* monoclinic Hf₃ZrO (hafnium zirconium oxide) (space group Cm): r2SCAN (remark: 39% if the elements aren't told apart) share of the equilibrium shape on its main form of face 20 %
* Y2SbSe (space group Pmmn): r2SCAN (remark: 100% if the elements aren't told apart) share of the equilibrium shape on its main form of face 66 %
* orthorhombic TiTa₂C₃ (titanium tantalum carbide) (space group Immm): r2SCAN (remark: 100% if the elements aren't told apart) share of the equilibrium shape on its main form of face 67 %
* FeCo6 (space group R-3m): r2SCAN (remark: 63% if the elements aren't told apart) share of the equilibrium shape on its main form of face 31.4 %
* tetragonal MgHf₃N₄ (magnesium hafnium nitride) (space group I4/mmm): r2SCAN (remark: 92% if the elements aren't told apart) share of the equilibrium shape on its main form of face 58 %
* rhombohedral Fe₈Al₃ intermetallic (space group R3̄m): r²SCAN+rVV10 (remark: 52% if the elements aren't told apart) share of the equilibrium shape on its main form of face 26 %
* monoclinic Ti₅MoN₆ (titanium molybdenum nitride) (space group C2/m): r2SCAN (remark: 100% if the elements aren't told apart) share of the equilibrium shape on its main form of face 66 %
* rhombohedral Co₄GaGe₃ (cobalt gallium germanide) (space group R3): PBEsol (remark: 45% if the elements aren't told apart) share of the equilibrium shape on its main form of face 24 %